Calculated properties

Crystal  System  Method  ⁶⁹Ga quadrupole coupling constant [MHz]  Atomic spin population (Voronoi partitioning) [electrons]
gallium(III) nitride  Mn replacing Ga, charge +1, spin 3/2, about Cs symmetry, nucleus: Ga with 4 N at 1.93 to 2.01 Å, 3.21 Å from the atom with the most spin  DD-PBE0 on HSE06 geometries  18.9  0.007